r²SCAN run on GaYSc3N5 (R3m) finished: computed minimum direct band gap = 1.613 eV
MACE-MPA-0 (machine-learned potential) run on TiBe2GeO6 (R3) finished: heat of formation = -2.43 eV atom⁻¹
r²SCAN+SOC run on ZrNb2 (Fmmm) finished: Fermi-level density of states = 1.522 states/eV per atom, mean Fermi velocity ⟨vF⟩ = 4.141 10⁵ m/s
PBE run on SnNiCuPd (Pmm2) finished: volume per atom = 15.0 Å³ per atom
MEAM (force field) run on Ni6Pd (Immm), +1.6% biaxial strain in the (010) plane finished: volume per atom = 11.7 Å³ per atom
PET-OMAD-S (machine-learned potential) run on ZrGeSi2O8 (Pm) finished: bulk elastic modulus = 246 GPa
r²SCAN run on bcc vanadium finished: near-Fermi-level density of states (DOS, window half-width ≈ 0.2 eV) = 1.667 states/eV per atom, mean Fermi velocity ⟨vF⟩ = 4.126 10⁵ m/s, modulus of rigidity (Hill average) = 25.42 GPa, Young's modulus (Voigt–Reuss–Hill average) = 73.04 GPa, C11 = 274.6 GPa, C12 = 150.7 GPa; vs measured: shear modulus = 47 GPa (300 K), Young's modulus = 130 GPa (bcc), C11 = 228 GPa (cubic, single crystal, 293 K), C12 = 118.7 GPa (bcc, single crystal, 298 K)
PBE+D3 run on ordered Ge0.5Si0.5O2 (Cmmm), +1.6% uniaxial strain along [100] finished: CBM effective mass = 0.31 m₀
SevenNet-l3i5 (machine-learned potential) run on Ta2Br (C2/m) finished: volume per atom = 19.6 Å³ per atom
PBE+D3(BJ) run on ScSbSe2Te2 (P-6m2) finished: ρ_calc = 6.012 g/cm³, mean distance to the closest neighbouring atom = 2.864 Å, unit cell dimension a = 3.875 Å, c-axis lattice parameter = 12.32 Å, ⟨d⟩ from the Sb site to its 6 NNs = 3.029 Å
PBE run on Sc2YLaO6 (Pm), at 1.5 GPa finished: maximum first-shell bond length around scandium = 2.369 Å, volume change = -1.210 %
LDA (VWN) run on ordered In0.75Ga0.25Se (P3m1), +1% uniaxial strain along [0001] finished: computed band-gap energy = 0.20 eV
SevenNet-l3i5 (machine-learned potential) run on defect chalcopyrite cadmium indium telluride (I-4), -0.8% uniaxial strain along [001] finished: strain energy per atom = 0.137 meV per atom, σ (uniaxial, tension positive) = -0.142 GPa
r²SCAN run on Sn2CuAg5 (Pm), +2.4% biaxial strain in the (001) plane finished: volume per atom = 18.4 Å³ per atom
PBEsol run on ordered Ga0.5Al0.5Sb (R3m) finished: relative energy E_rel (reference: P-4m2 ordering) = -0.819 meV per atom
PBE run on monoclinic hafnium oxide (P21/c), +1% biaxial strain in the (001) plane (remark: doubtful) finished: strain energy per atom = 2.725 meV per atom
PBEsol run on Ga3PNSb (P3m1) finished: computed band-gap energy = 0.00 eV
LDA run on Ti6InPb (P-6m2), -2% biaxial strain in the (11-20) plane finished: unit cell dimension a = 5.741 Å, c-axis lattice parameter = 4.599 Å, ρ_calc = 7.543 g/cm³, mean distance to the closest neighbouring atom = 2.792 Å, distance from indium to the closest atom in its first coordination shell = 2.847 Å, maximum first-shell bond length around indium = 2.970 Å
MACE-MPA-0 (machine-learned potential) run on V4AgLuO12 (P-1), +1% biaxial strain in the (001) plane finished: strain energy per atom = 1.010 meV per atom, direction-averaged in-plane stress σip (positive for tension) = 1.013 GPa
PBE run on rhombohedral Sb (R-3m), +3.6% biaxial strain in the (0001) plane, other dimensions held finished: lowest zone-centre optic mode frequency (negative when imaginary) = 89.28 cm^-1
PET-OMAD-S (machine-learned potential) run on VTa5C6 (P-3m1) finished: volume per atom = 10.6 Å³ per atom
PET-MAD-S 1.6 (machine-learned potential) run on Ag4AsH (R-3m) (remark: without LO-TO splitting) finished: highest Γ-point phonon frequency = 1574 cm^-1
PBEsol run on Mn6RuPtN2 (P4/mmm), +1.5% biaxial strain in the (001) plane (remark: doubtful) finished: volume per atom = 11.2 Å³ per atom
WC run on tin dioxide (SnO2) (P6222) (remark: doubtful: it includes the strain energy of another functional's geometry) finished: heat of formation = -1.28 eV atom⁻¹; vs measured: SnO2 (tetragonal, P42/mnm): formation enthalpy = -580.7 kJ/mol (298 K)